We ran r2SCAN meta-GGA on an O atom (bonded to 1 In and 2 Ga; 2.91 Å from the defect) at interstitial H (charge -1; as a hydroxyl; nearest metals Ga at 2.3 Å, Ga at 2.5 Å, In at 2.7 Å, In at 2.9 Å and Ga at 2.9 Å) in a-InGaZnO4 obtained at a quenching rate of 3 K ps⁻¹ (remark: not checked against measurements; a learned potential made the glass; it may ionize in a larger cell; metals trap two of the electrons, and in HSE06 such forms are almost never as stable as charge +1; includes a lasting rearrangement of the glass; without the cell's charged background, about 0.2 eV higher per unit of positive charge; with the core hole its sign may differ) and found that its initial-state O 1s binding-energy shift (relative to its element's mean in the defect-free film) is 0.57 eV and its initial-state O 1s binding-energy shift (relative to the same atom without the defect) is -0.02 eV.